First-principles data

[PBE] CdK2Se2O6 [R-3m], +1% biaxial (0001) strain at constant perpendicular cell length: strain energy Es = 1.061 meV/atom, average in-plane stress (tensile positive) = 1.236 GPa
[MACE-MPA-0 (machine-learned potential)] VTiO4 [Pnc2], -1.2% isotropic strain within the (100) plane: strain energy Es = 2.880 meV/atom, average in-plane stress (tensile positive) = -3.743 GPa
[RPBE] NaSbSeTe, sheet, +1.2% uniaxial strain along a shortest lattice vector: strain energy Es = 0.585 meV/atom, σ2D (uniaxial, tensile positive) = 0.696 N/m
[MACE-MPA-0 (machine-learned potential)] MgHgZnTe3 [P3m1], -4.5% biaxial strain in the (0001) plane: strain energy Es = 35.02 meV/atom, average in-plane stress (tensile positive) = -3.885 GPa
[MEAM (force field)] 14H-silicon carbide, -2.4% isotropic strain within the (0001) plane: strain energy Es = 20.96 meV/atom, average in-plane stress (tensile positive) = -13.66 GPa
[PBEsol] lithium metaborate [P2_1/c], -0.5% isotropic strain within the (001) plane: strain energy Es = 0.206 meV/atom, average in-plane stress (tensile positive) = -0.818 GPa
[MACE-MPA-0 (machine-learned potential)] hcp cobalt [P6_3/mmc], -2% isotropic strain within the (0001) plane: strain energy Es = 12.73 meV/atom, average in-plane stress (tensile positive) = -10.01 GPa
[PBEsol] YbNaS2 [R-3m], uniaxially strained by +2% along [0001], zero transverse strain (remark: 4f levels left out): strain energy Es = 1.705 meV/atom, uniaxial stress (tension positive) = 1.450 GPa
[SevenNet-l3i5 (machine-learned potential)] L10 FeNi, -1% isotropic strain within the (001) plane: strain energy Es = 1.541 meV/atom, average in-plane stress (tensile positive) = -2.260 GPa
[GFN1-xTB (tight binding)] Al2AsP [R3m], +0.5% biaxial strain in the (11-20) plane: strain energy Es = 0.448 meV/atom, average in-plane stress (tensile positive) = 0.657 GPa
[PET-OMat-S (machine-learned potential)] LiLa4AuO8 [Cmmm], +4.5% uniaxial strain along [001]: strain energy Es = 20.64 meV/atom, uniaxial stress (tension positive) = 9.832 GPa
[SevenNet-0 (machine-learned potential)] NiFeMn [Cm], +1.5% uniaxial deformation along [010]: strain energy Es = 2.031 meV/atom, uniaxial stress (tension positive) = 3.810 GPa